Computed values

FeB-type manganese monoboride / r2SCAN / E_f -0.47 eV atom⁻¹ [observed: formation enthalpy -75.3 kJ/mol (298 K)]
Pd2CuGa in P4/mmm / r2SCAN / imaginary part of the interband dielectric function at 0.5 eV 50 / imaginary part of the interband dielectric function at 0.75 eV 74 / imaginary part of the interband dielectric function at 1 eV 65 / imaginary part of the interband dielectric function at 1.25 eV 38 / imaginary part of the interband dielectric function at 1.5 eV 25 / imaginary part of the interband dielectric function at 2 eV 19
Mg2Ir3PdSn4 in P-4m2 / r2SCAN / modulus of the palladium nuclear quadrupole coupling e²Qq/h 154 MHz / highest ν_NQR(Pd) 46.3 MHz
CeEuAgTe3 in Cmcm / r²SCAN+rVV10 / occupation n_4f per Eu atom 7.0 / normalized first moment of the occupied Eu 4f projected density of states about the VBM -0.06 eV / occupation n_5s per Te atom 1.7 / normalized first moment of the occupied Te 5s projected density of states about the VBM -11.40 eV / occupation n_5p per Te atom 4.6 / normalized first moment of the occupied Te 5p projected density of states about the VBM -2.87 eV
Ti5Mo4Zn in P4/mmm / r2SCAN / plasma energy 5.29 eV / root-mean-square Fermi velocity 3.50 ×10⁵ m/s / resistivity–mean free path product (ρλ) 6.78 ×10⁻¹⁶ Ω m² / minimum plasma energy ħω_p 3.49 eV / largest principal value of ωp 5.99 eV / resistivity–mean free path product along the best axis 5.32 ×10⁻¹⁶ Ω m²
famatinite-type Cu3AsSe4 / r2SCAN / DOS(EF) 0.23 per eV per atom
K5SbO5 in C2 / r2SCAN / average electron effective mass 0.49 m0
LaCo3O6 in C2/m / HSE06 / calculated bandgap energy 4.12 eV